Computed values

SnGe2C in No. 160 by MACE-MPA-0 (machine-learned potential) (remark: without LO-TO splitting) => highest Γ-point phonon frequency 536 1/cm
matlockite-type SrFCl in P4/nmm, -1.2% biaxial strain in the (001) plane by GGA-PBEsol => directionally averaged hole effective mass (harmonic mean) 1.417 m_e, strain energy 1.592 meV atom⁻¹, average in-plane stress (σxx + σyy)/2 (tensile > 0) -0.969 GPa
CdZnS2 in P-4m2, at 4.5 GPa by GGA-PBEsol => directionally averaged hole effective mass (harmonic mean) 0.322 m_e
cesium rubidium lead bromide (CsRbPb2Br6) in No. 123 by MACE-MPA-0+D3(BJ) (machine-learned potential) => lowest zone-centre optic mode frequency (negative when imaginary) -27.06 1/cm
HfPtS4 in P2/m, -3.6% biaxial strain in the (100) plane, other dimensions held by GGA-PBE => calculated min. direct gap 0.702 eV
sodium beryllium vanadium oxide (NaBe4VO7) in No. 186 by PBE+U => volume per atom 8.5 Å3/atom
cadmium gallium carbide (Cd3GaC) in No. 221 by DFT-LDA => compression modulus 81 GPa
epsilon-Cu3Sn in Pmmn by GGA-PBE => near-Fermi-level density of states (DOS, window half-width ≈ 0.2 eV) 0.269 states/eV per atom